First-principles data

r2SCAN+rVV10 run on Ba2O3 [C2/m], (10-1) surface finished: ionization potential = 4.07 eV
r2SCAN run on MoO3 [R3c] finished: bulk modulus = 34 GPa
HSE06 run on ZnCuAgSiS4 [P2_1/c] finished: theoretical band gap = 2.91 eV
a learned potential (on structures that it relaxed and DFT didn't) run on Li3SbO4 [I-43m], ion: O, by: vacancy, directions: 1 finished: migration barrier for O by vacancies along the easiest path, by a learned potential = 2.08 eV
r2SCAN run on Zr4O2N3 [P6_3/mmc] finished: volume = 12.4 Å³ per atom
r2SCAN run on BeAl2SiAs4 [Pc] finished: volume = 20.9 Å³ per atom
r2SCAN run on MnAs2 [Pnnm], (210) surface finished: work function = 5.10 eV
r2SCAN+rVV10 run on CeTeBr [Pnma] finished: mean surface energy of the equilibrium shape = 0.31 J/m², formation energy of a 5 nm particle = -1.792 eV per atom
r2SCAN run on ScNi3 [Cmcm], elements: metals finished: energy of the cheapest swap of two unlike atoms = 0.05 eV
r2SCAN run on Cu2AgAsTe4 [I-42m] finished: volume = 28.0 Å³ per atom
r2SCAN run on Ti4Zn3SrO12 [Im-3] finished: net magnetic moment = 0.00 μB per atom
r2SCAN run on Zn2CuLuO4 [R-3m], (10-14) surface finished: ionization potential = 4.56 eV
r2SCAN run on Hf5BN3 [R-3m] (remark: the magnetic order is undecided) finished: largest atomic moment = 0.04 μB, magnetisation = 0.02 T, size of the spin polarisation at Fermi level = 8 %
a fit to the RPA's screening (on r2SCAN's bands) run on Ca3CdZnAs2S2 [R-3m] finished: inverse range of the screening = 1.24 Å⁻¹
HSE06 run on Sr4HfTi2O10 [P21] finished: theoretical band gap = 4.01 eV
G0W0 with spin-orbit coupling run on LaB3C3 clathrate finished: theoretical band gap = 1.27 eV
RPBE run on Mo6AsTe6Br [R-3], (01-12) surface (remark: relaxed again to a volume 10% larger than its try's) finished: adsorption energy of H by RPBE = -0.23 eV
derived from HSE06, and from the study of a defect (r2SCAN, against HSE06's band edges) run on MgGa2O4 [P2/c], interstitial H finished: formation energy of H⁺ at hydrogen's donor level = 2.50 eV
PBEsol run on WTaHf2C4 [Pmmn] finished: formation energy = -0.70 eV per atom
r2SCAN run on Pt3GaSb [P4/nmm] finished: formation energy = -0.41 eV per atom
r2SCAN+rVV10 run on Sn3O4F4 [P-1] finished: volume = 12.6 Å³ per atom
r2SCAN, at 300 K with vibrations run on CuLiSi2B12 [Pc] finished: volume at 300 K with vibrations by r2SCAN = 8.97 Å³ per atom
r2SCAN run on Heusler FeCo2Si, H in an interstitial position (H_i) finished: change of the cell's net moment with one H atom added = 0.37 μB
HSE06 run on HfCa4C9 [Im-3m] finished: theoretical least direct gap = 1.59 eV
r2SCAN run on Re5TiN3 [P6_3mc] finished: bulk modulus = 388 GPa
r2SCAN run on Nb2Ru [P-3m1] finished: net magnetic moment = 0.00 μB per atom
r2SCAN run on InIrSm [Pnma] finished: density = 11.56 g/cm³, energy above competing phases = -12 meV/atom, states at Fermi level = 0.55 per eV per atom
r2SCAN+U run on lithium metavanadate [Pbcn] finished: density = 2.98 g/cm³, energy above competing phases = 6 meV/atom [lab value: LiVO3 (C2/c): density 3.005 g/cm³ (single crystal, Archimedes)]
r2SCANh run on AgPN2 [I-42d] finished: theoretical least direct gap = 3.96 eV, density = 6.32 g/cm³, energy above competing phases = 102 meV/atom
r2SCAN run on Sn2LiF9 [P-3c1] finished: hole self-trapping energy = 1.66 eV, depth of the self-trapped hole's level = 3.85 eV, hole hopping barrier = 0.11 eV
r2SCAN+U+rVV10 run on Tl23Cu8RuBr48 [P-1] (remark: the magnetic order is undecided) finished: largest atomic moment = 1.23 μB, magnetisation = 0.01 T, size of the spin polarisation at Fermi level = 52 %, lead of parallel spins over the best other order = 0.0 meV per magnetic atom
r2SCAN run on Na2Th8C5N18 [R-3m] finished: theoretical least direct gap = 2.46 eV